Calculated properties

With WC, we obtain for Ti$_{3}$Ir$_{2}$NiZn$_{3}$ [P$\bar{6}$2m] (keeping the Ti$_{3}$Ir$_{2}$NiAl$_{3}$ lattice) (remark: doubtful: the average over energy may be far from the value at the Fermi level itself, and can even change the other way) a density of states within about 0.2 eV of the Fermi level of 0.729 states/eV per atom.
With r2SCAN+D3(BJ), we obtain for ordered SnPtS$_{3}$Te$_{0.5}$Se$_{0.5}$ [Cm] a density of 6.315 g/cm³, a mean distance to the nearest neighbour of 2.454 Å, a lattice constant a of 11.52 Å, a lattice constant b of 7.387 Å, a lattice constant c of 8.515 Å and a β of the conventional cell of 131.8 °.
Calculations on Cu2Ag [P-3m1] with MS-PBEl (remark: doubtful) yield a density of states within about 0.2 eV of the Fermi level of 0.336 states/eV per atom.
With PET-OMat-S (machine-learned potential), we obtain for Nb$_{5}$In$_{3}$ [Cmmm] a volume of 19.4 Å³ per atom.